DFT results

GGA-PBEsol predicts that orthorhombic MoReS2Te2 (space group Imm2) (remark: doubtful: the average over energy may be far from the value at the Fermi level itself, and can even change the other way) has a density of states within about 0.4 eV of the Fermi energy of 0.396 states/eV per atom.
PBE+D3(BJ) predicts that a neutral Cd antisite on the Au site in cubic AuCdLi2 (space group Fm-3m) (calculated in a cell of 32 atoms) has a density of states within about 0.4 eV of the Fermi energy of 0.272 states/eV per atom.
GGA-PBEsol predicts that orthorhombic AlGaNP (space group Pmm2) (remark: doubtful) has a density of states within about 0.4 eV of the Fermi energy of 0.049 states/eV per atom.
GGA-PBEsol gives monoclinic ordered W0.5Mo0.5PAs (space group Cm) a density of states within about 0.4 eV of the Fermi energy of 0.223 states/eV per atom.
WC predicts that Sr substituting for Y in La3Y (space group P63/mmc) (1 in 6) has a density of states within about 0.4 eV of the Fermi energy of 1.730 states/eV per atom.
r²SCAN predicts that a P-for-B substitution in hexagonal B4NbTi (space group P6/mmm) (1-in-16 replacement) has a density of states within about 0.4 eV of the Fermi energy of 0.299 states/eV per atom.
GGA-PBEsol gives a B-for-C substitution (site 3 of 4) in rhombohedral ordered Ge0.5Si2Sn0.5C2 (space group R3m) (8.33% B doping) a density of states within about 0.4 eV of the Fermi energy of 0.107 states/eV per atom.
r²SCAN gives a neutral C interstitial in NiCu2 (space group Immm) (27-atom cell) (remark: doubtful) a density of states within about 0.4 eV of the Fermi energy of 0.666 states/eV per atom.